Calculated properties

formula; symmetry; system; method; result
orthorhombic In7Au4Sb; Amm2; +3% [010] uniaxial strain; PET-OMAD-S (machine-learned potential); "elastic strain energy 2.379 meV per atom; σ_uniaxial (tensile > 0) 1.194 GPa"
B2 caesium bromide; -; under biaxial strain of +1.2% in the (110) plane; PBEsol; "elastic strain energy 0.921 meV per atom; ⟨σ_∥⟩ (tension positive) 0.339 GPa"
tetragonal ordered In0.5Ga0.5N; P-4m2; under biaxial strain of +0.5% in the (001) plane; PBEsol; "elastic strain energy 0.356 meV per atom; ⟨σ_∥⟩ (tension positive) 0.917 GPa"
BaTeSe; Fmmm; -1% biaxial strain in the (010) plane; PET-OMat-S (machine-learned potential); "elastic strain energy 1.802 meV per atom; ⟨σ_∥⟩ (tension positive) -0.804 GPa"
ceria (CeO2); Fm-3m; +2% uniaxial strain along [110]; PBE+D3(BJ); "elastic strain energy 2.489 meV per atom; σ_uniaxial (tensile > 0) 2.901 GPa"
orthorhombic Ni6PtFe; Pmm2; under biaxial strain of -1% in the (010) plane; EAM (force field); "elastic strain energy 1.967 meV per atom; ⟨σ_∥⟩ (tension positive) -2.776 GPa"
trigonal ordered Ga0.5Al0.5N; P3m1; under uniaxial strain of +3.6% in the [1-100] direction, other dimensions fixed; PBE; "elastic strain energy 14.94 meV per atom; σ_uniaxial (tensile > 0) 11.79 GPa"
beta-trigermanium tetranitride; -; +2.4% equibiaxial strain in (0001), other strain components zero; PET-OMat-S (machine-learned potential); "elastic strain energy 18.30 meV per atom; ⟨σ_∥⟩ (tension positive) 9.147 GPa"